DFT results

| compound | system | functional | remark | result |
|---|---|---|---|---|
| dissociation of adsorbed BH3 to adsorbed BH2 and H on Rh(111) with 1.3 preadsorbed acetylacetonate ligands per nm² | 1.57 nm² cell, acac: acetylacetonate | harmonic transition-state theory on rev-vdW-DF2 | this method missed its lab check on clean surfaces' barriers | log10 of the forward rate coefficient in s⁻¹ at 200 °C 12.9; log10 of the forward rate coefficient in s⁻¹ at 300 °C 13.1; log10 of the forward rate coefficient in s⁻¹ at 400 °C 13.1 |
| amorphous SiO2 with 4.1 OH per nm² | C atom (in C6H14NSi; bonded to 2 H, N and C; one of 2 alike) of the adsorbed product of the step O-H* + SiMe3(NC4H8) → O-SiMe2(NC4H8)* + CH4, coverage 0.69 per nm² | HSE06 ΔSCF on r2SCAN+rVV10 geometries | its lab check passed, but had no case like this; one small patch, and a learned potential made the glass; the surface is metastable, as it has a lower form; the product may have lower forms | C 1s binding energy (referenced to the vacuum level of the adsorbate-free surface, calibrated to one measured line) 291.06 eV |
| initially clean wurtzite ZnO(10-10) surface after adsorption of 6.0 HCl molecules per nm² | reaction HCl(g) → HCl(surface, split or whole), 1.34 nm^2 surface supercell | RPA@PBEsol//r2SCAN+rVV10 | not checked against measurements | average ΔE of reaction over the coverage range from zero to the present coverage -1.82 eV |
| B at a Σ = 13 (510)[001] symmetric tilt GB in body-centred cubic Mo | Γ = 1/0.76 atoms/nm² | r2SCAN | this method missed its lab check | ΔE_seg for the lowest-energy segregation site, bulk Mo interstitial reference (negative = attractive) -3.96 eV |
| gas-phase dissociation In(NMe2)3⁺ → In(NMe2)2 + NMe2⁺ | - | ωB97M-V//ωB97X-D3(BJ) | not checked against measurements; a ground state's spin is unsure; the ion is taken intact, though it has a lower isomer | E_diss at 0 K 4.14 eV |
| gas-phase reaction Y(thd)3 → Y(thd)2 + thd | thd: 2,2,6,6-tetramethyl-3,5-heptanedionato | r2SCAN-D4//PBE0-D3(BJ) | not checked against measurements; the functionals disagree widely; the program warned about an electronic state | BDE at 298 K 487.0 kJ/mol |
| Ru(0001)/C/Ru(0001) sandwich (hcp Ru, 7 C atoms per nm²) | written bottom/top, parallel close-packed rows | RPBE | the same calculation in r2SCAN missed its lab check; an idealized interface | W_sep at the weakest cut 3.90 J m⁻² |
| sapphire (aluminum(III) oxide) | P substituting for Al (P_Al), net magnetization 0 μB (q = 0), 1 μB (q = -1) | DD-r2SCAN | - | mass-weighted displacement ΔQ between charge states 0 and -1 4.08 amu^½ Å; largest shift in atomic position between the relaxed 0 and -1 charge states 0.57 Å |
| Cl-passivated 2×1 Si(100) surface with each dimer atom capped by a single Cl | one impact of a neutral 15 eV Ar atom, incident along the normal, aimed at a point 0.1 Å from the middle of the widest gap between the top atoms, on a line that passes 1.90 Å from Si 1.2 Å below the top and 0.15 Å from Si 2.5 Å below the top, slab at 0 K, depths below the host's highest atom, negative above it | r2SCAN molecular dynamics | the total energy wasn't well conserved; one trajectory, not a mean | ΔPE at 533.4 fs 7.42 eV; ΔPE at 575.4 fs 7.75 eV |
| CHNH* → HCN* + H* on Al/Ir-terminated IrAl(110) | - | rev-vdW-DF2 | this method missed its lab check | reaction barrier measured from the adsorbed reactant 1.47 eV |
| conversion of Si(CH3)3(OCH2CH3) and H2O to CH3CH2OH and Si(OH)(CH3)3 in an aqueous medium | 1 M undissociated species in pure water, implicit solvent only | ωB97M-V/SMD//B3LYP-D4 | checked against only a few measurements | free-energy change ΔG from reactants to products at 25 °C -8.8 kJ/mol; ΔE_rxn (electronic) 4.7 kJ/mol |
| the aqueous reaction H2O + GeF3(OSiH3) → SiH3(OH) + GeF3(OH) | undissociated molecules at 1 mol/L in pure water, no explicit solvent | DLPNO-CCSD(T)/CBS//B3LYP-D4 plus ωB97M-V/SMD solvation | checked against only a few measurements | free-energy change ΔG from reactants to products at 25 °C -6.1 kJ/mol |